PBEsol gives the (10-10) facet of Nb₃CN₂ (P-62m) (8.9 Å slab) a surface energy of 3.0 J/m2. WC gives a neutral strontium-on-thallium antisite (site 2 of 2) in Tl₂SrBaI₆ (R3) (supercell of 30 atoms) a net spin moment of the cell of 1 μB and a largest spin moment on one atom of 0.105 μB.